DFT results

We ran r2SCAN on LiPt2Al in Fm-3m and found that its formation energy is -0.99 eV/atom. We ran r2SCAN on Al₃Ga₂Ge₄ in P3̄m1 and found that its formation energy is 0.29 eV/atom. In experiments on PbI2 (P-3m1), the formation enthalpy is -41.77 kcal/mol (298 K). We ran r2SCAN+rVV10 on PbI₂ in Fd3̄m and found that its formation energy is -0.73 eV/atom. In experiments on BeF2 (phase not stated), the formation enthalpy is -1026.8 kJ/mol (298 K). When rutile-type BeF₂ in P4₂/mnm (no spin) is calculated with r2SCAN+U, the formation energy is -3.25 eV/atom.